epsilon-FeSi by SevenNet-l3i5 (machine-learned potential) -> formation energy -0.55 eV per atom; vs experiment: formation enthalpy -19 kcal/mol (298 K)
HfSn3S4Se2Te2, sheet by PET-OMAD-S (machine-learned potential) -> formation energy -0.52 eV per atom
monoclinic Ga3In2N6Sc (Cm) by PW91 (remark: doubtful: it includes the strain energy of another functional's geometry) -> formation energy -0.60 eV per atom
hexagonal Pd2Si by r2SCAN (remark: doubtful: it includes the strain energy of another functional's geometry) -> formation energy -0.68 eV per atom; vs experiment: formation enthalpy -240 kJ/mol (298 K)
orthorhombic NbSi8Ti4Zr3 (Pmm2) by r2SCAN (remark: doubtful: it includes the strain energy of another functional's geometry) -> formation energy -0.49 eV per atom
rock-salt ZrN (Fm-3m) by PBEsol -> formation energy -1.97 eV per atom; vs experiment: formation enthalpy -1.89 eV/atom (298 K)
orthorhombic IrSi2Ta (Pmn2_1) by PBEsol (remark: doubtful: it includes the strain energy of another functional's geometry) -> formation energy -0.45 eV per atom
PdSeS (Pca21) by LDA (remark: doubtful: it includes the strain energy of another functional's geometry) -> formation energy -0.34 eV per atom